First-principles data

At the r2SCAN+D3(BJ) level, monoclinic NbW3S4Se4 [Pm, no. 6] (-1.5% uniaxial strain along [010]) shows a d_max from Nb to its first coordination shell of 2.588 angstrom and a mean transverse normal strain of 0.272 %.

According to PBE+D3(BJ), monoclinic NbPtS4 [P2/m, no. 10] (at 1 GPa) has a d_max from Nb to its first coordination shell of 2.482 angstrom and a volumetric strain of -2.353 %.